HSE06 on r2SCAN geometries predicts that an O atom (bonded to 1 In and 2 Ga at 1.87 to 2.13 Å) in amorphous InGaZnO4 generated with a cooling rate of 270 K/ps (defect-free, quenched sample 3) (remark: such values missed their lab check; a learned potential made the glass) has a quadrupole coupling C_Q of ¹⁷O of 4.01 MHz.
PBEsol + dilute-defect thermodynamics gives an Al-on-Cu antisite defect (AlCu) in Cu-Al compound CuAl (C2/m, monoclinic) (site of multiplicity 2 and symmetry 2/m, cell with β = 125°) (remark: not checked against measurements) an effective (Arrhenius) formation energy at 300 °C (stoichiometric crystal) of 0.52 eV, an effective (Arrhenius) formation energy at 300 °C (0.2 at.% excess Al) of -0.07 eV and an effective (Arrhenius) formation energy at 300 °C (0.2 at.% excess Cu) of 0.92 eV.
r2SCAN with HSE06 band edges predicts that a vanadium-on-Hf substitution in monoclinic hafnium oxide (P2_1/c, monoclinic) (remark: this method missed its lab check on levels) has a zero phonon line (electron capture at charge 0) of 3.02 eV, a relaxation energy (electron capture at charge 0) of 1.05 eV, a mean phonon energy (electron capture at charge 0) of 76 meV, a lower bound on the Huang Rhys factor (electron capture at charge 0) of 13.8, a classical barrier to nonradiative capture (electron capture at charge 0) of 0.93 eV and an emission width at 300 K (electron capture at charge 0) of 0.70 eV.
HSE06 on r2SCAN+rVV10 geometries gives a free-standing (10-11) film of 6 cation layers cut from hexagonal (P-3m1) La2O3 (indexed on a 3.9 × 3.9 × 6.1 Å cell, bare) (remark: not checked against measurements; the k-mesh can miss a band edge) an ionisation energy (mean of both faces) of 2.81 eV, an electron affinity (mean of both faces) of 0.83 eV and a calculated band gap (counting any surface states) of 1.98 eV.
r2SCAN+rVV10//rev-vdW-DF2 predicts that the reaction CH3CH(CH3)NCH2* → CH3CH(CH3)NCH* + H* on Al/Ni-terminated NiAl(110) (remark: not checked against measurements) has a reaction energy (each species adsorbed separately) of -0.37 eV.
DFT (PBEsol) gives ZrO2 in the tetragonal P42/nmc structure with Ba replacing 6.25% of the cations, charge-balanced by vacancies on 3.12% of the O sites (clamped to the polar phase's (001) plane at -2% biaxial strain, in its own lowest orientation, one quasi-random Zr30Ba2O62 cell) (remark: not checked against measurements; the tetragonal cell is distorted, and is tetragonal only on average) a mean optical permittivity of 5.45.
HSE06 hybrid DFT predicts that a complex of a C-on-Si substitution and a P-on-Si substitution (CSi–PSi) in beta-silicon nitride (charge 0, spin 1/2, about C1 symmetry, nucleus: C with 3 N at 1.44 to 1.46 Å, part of the defect and with the most spin) has an isotropic ¹³C hyperfine coupling a of 175 MHz, an axial ¹³C hyperfine coupling b (A∥ = a + 2b) of 78.5 MHz, a net spin on the atom (in its Voronoi cell) of 0.651 electrons, a net s spin on the atom (in its PAW sphere) of 0.038 electrons and a net p spin on the atom (in its PAW sphere) of 0.409 electrons.
ωB97M-V//ωB97X-D3(BJ) gives the gas-phase dissociative ionization e⁻ + ZrCl2(NEtMe) → ZrCl(NEtMe) + Cl⁺ + 2 e⁻ (remark: not checked against measurements; a ground state's spin is unsure) a thermochemical threshold energy at 0 K of 18.44 eV.
r2SCAN ΔSCF on r2SCAN+rVV10 geometries gives a surface Ru atom (bonded to 9 Ru, and to Cl of the adsorbate; 1.2 Å below the adsorbate-free surface's top heavy atom) beside intact adsorbed SiMe3Cl on Ru(0001), with a quarter layer of O in hcp hollows (2×2) (coverage 0.99 per nm²) (remark: its lab check passed, but had no case like this; at best metastable, as a reacted form is lower) a core-level Ru 3d5/2 binding energy (from the Fermi level, calibrated to one measured line) of 279.60 eV, a core-level Ru 3d5/2 binding-energy shift (relative to the substrate's own line) of -0.39 eV, an initial-state part of the Ru 3d5/2 shift (relative to the substrate's own line) of -0.36 eV and a final-state (screening) part of the Ru 3d5/2 shift (relative to the substrate's own line) of -0.03 eV.
r2SCAN+rVV10//rev-vdW-DF2 gives Co(CO)2 adsorbed on Si-terminated CoSi2(111) (remark: the same calculation in rev-vdW-DF2 missed its lab check) a formation energy (against Co(s), CH4(g), H2O(g) and H2(g)) of 2.65 eV.
r2SCAN+rVV10 predicts that Ti(OtBu)4 adsorbed on α-cristobalite SiO2(101) with 4.9 single silanols per nm² (coverage 0.61 per nm², intact) has a shortest hydrogen bond (O-H···O, from the surface's H to the acceptor) of 1.68 Å, a largest change in Ti-O bond length on adsorption of 0.036 Å and a largest change in C-O bond length on adsorption of 0.035 Å.
r2SCAN meta-GGA predicts that a free-standing 0.57 nm diameter [010] nanowire of TiSi2 (Fddd) (with a the shortest axis and c the longest, 15 atoms per repeat, as Ti5Si10) (remark: partly reconstructed from the ideal cut) has a density of states at the Fermi level (broadened, with the Fermi level inside its gap) of 0.0076 states/(eV atom).
r2SCAN meta-GGA predicts that H_i near the amorphous SiO2/amorphous InGaZnO4 interface, model 2 (3.1 Å into the amorphous InGaZnO4 from interface 1, bonded to 1 O at charge +1, bonded to 1 Zn at charge -1, Fermi level at the VBM of amorphous InGaZnO4, against H2 molecules) (remark: one site in one model; not checked against measurements) has a formation energy (charge +1) of -2.17 eV.
transition-state theory on ωB97M-V//r2SCAN+rVV10 gives the reaction SiH4(g) + H* → SiH3* + H2(g) (exchange with a surface group; the molecule's H atom bonds to the surface group's H atom, and the rest of the molecule stays on the surface) at a surface Al atom on AlN(0001) with adsorbed H (H on three top atoms in four, 1.00 nm² cell) (remark: not checked against measurements) a log10 of the rate of crossing the barrier in s⁻¹ (from the gas at 1 Torr, per free site, 1100 °C) of 1.1, a log10 of the rate of crossing the barrier in s⁻¹ (from the gas at 1 Torr, per free site, 1350 °C) of 1.5, a log10 of the rate of crossing the barrier in s⁻¹ (from the gas at 1 Torr, per free site, 1600 °C) of 1.9, a log10 of the rate constant of crossing the barrier in s⁻¹ (from the adsorbed state, 1100 °C) of 6.7, a log10 of the rate constant of crossing the barrier in s⁻¹ (from the adsorbed state, 1350 °C) of 7.5 and a log10 of the rate constant of crossing the barrier in s⁻¹ (from the adsorbed state, 1600 °C) of 8.1.
HSE06 hybrid DFT predicts that As on S's site in zinc-blende ZnS (F-43m) has a distance from the As atom to its nearest neighbour, S (charge +2) of 2.29 Å, a displacement of the As atom from the lattice site (charge +2) of 0.61 Å, a distance from the As atom to its nearest neighbour, Zn (charge +1) of 2.43 Å, a displacement of the As atom from the lattice site (charge +1) of 0.08 Å, a distance from the As atom to its nearest neighbour, Zn (charge 0) of 2.37 Å and a displacement of the As atom from the lattice site (charge 0) of 0.07 Å.
r2SCAN molecular dynamics gives one impact of a neutral 15 eV Ar atom on Cl-terminated Si(100)-(2×1) (one Cl per dimer atom) (incident along the normal, aimed at a point 0.1 Å from the highest Si atom, on a line that passes 0.75 Å from Cl 1.9 Å above the top and 0.10 Å from Si at the top, slab at 0 K, depths below the host's highest atom, negative above it) (remark: one trajectory, not a mean) a kinetic energy of the slab (at 1.3 fs) of 0.00 eV, a kinetic energy of the slab (at 8.9 fs) of 0.00 eV, a kinetic energy of the slab (at 16.6 fs) of 0.02 eV, a kinetic energy of the slab (at 25.1 fs) of 0.87 eV, a kinetic energy of the slab (at 29.3 fs) of 2.82 eV and a kinetic energy of the slab (at 38.8 fs) of 8.57 eV.